Calculated properties

orthorhombic CaCu₃O₁₂SnTc₃ (Pmmn, No. 59); r²SCAN+U; gain of the lowest order found, collinear or not, over the try's own 12.5 meV per magnetic atom; gain of a non-collinear order with the crystal held 15.7 meV per magnetic atom; angle between the nearest spins that lie on no one line 121 °; gain of a non-collinear order over the lowest collinear one 12.5 meV per magnetic atom; gain of a non-coplanar order over the lowest flat or collinear one 0.0 meV per magnetic atom; lead of the lowest order, collinear or not, over parallel spins 184 meV per magnetic atom
trigonal Fe₂IrO₆Sc (P-3m1, No. 164); r²SCAN; gain of the lowest order found, collinear or not, over the try's own 15.9 meV per magnetic atom; gain of a non-collinear order with the crystal held 24.6 meV per magnetic atom; angle between the nearest spins that lie on no one line 120 °; gain of a non-collinear order over the lowest collinear one 15.9 meV per magnetic atom; gain of a non-coplanar order over the lowest flat or collinear one 0.0 meV per magnetic atom; lead of the lowest order, collinear or not, over parallel spins 272 meV per magnetic atom
monoclinic Cu₉Fe₃Mg₈O₂₇Sb₄ (Cm, No. 8); r²SCAN+U; gain of the lowest order found, collinear or not, over the try's own 11.2 meV per magnetic atom; gain of a non-collinear order with the crystal held 12.1 meV per magnetic atom; angle between the nearest spins that lie on no one line 144 °; gain of a non-collinear order over the lowest collinear one 11.2 meV per magnetic atom; gain of a non-coplanar order over the lowest flat or collinear one 0.0 meV per magnetic atom; lead of the lowest order, collinear or not, over parallel spins 218 meV per magnetic atom
triclinic Cu₃O₁₀Re₂ (P-1, No. 2); r²SCAN+U+rVV10; gain of the lowest order found, collinear or not, over the try's own 0.5 meV per magnetic atom; gain of a non-collinear order with the crystal held 0.0 meV per magnetic atom; gain of a non-collinear order over the lowest collinear one 0.0 meV per magnetic atom; gain of a non-coplanar order over the lowest flat or collinear one 0.0 meV per magnetic atom; lead of the lowest order, collinear or not, over parallel spins 23 meV per magnetic atom; magnetisation with spins free to turn 0.00 T